Calculated properties

Crystal, Case, Functional, Remark, Vertical emission energy if radiative (electron capture at charge +1) [eV], Vertical photoionization energy (hole release from charge +1) [eV]
CuAu-type In0.5Ga0.5As, "substitutional Pd impurity at the Ga site, spin state with total moment 0 μB for defect charge +1 and 1 μB for defect charge 0", r2SCAN, such energies were too low in their lab check, 0.22, 0.08